DFT results

Within PET-MAD-S 1.6 (machine-learned potential), ordered PbS<sub>0.5</sub>Se<sub>0.5</sub> in P4/mmm (remark: doubtful: it includes the strain energy of another functional's geometry) is found to have a total energy with respect to the Amm2 structure of -35.28 meV per atom.

Within LDA, AuGa3 in Fm-3m (remark: doubtful: it includes the strain energy of another functional's geometry) is found to have a total energy with respect to the Amm2 structure of 36.91 meV per atom.

Within PBE, TiZrPb<sub>2</sub>O<sub>6</sub> in P4mm is found to have a total energy with respect to the Amm2 structure of -12.49 meV per atom.

Within rigid-ion Morse (force field), ZrSrO<sub>3</sub> in P4mm is found to have a total energy with respect to the Amm2 structure of 0.00 meV per atom.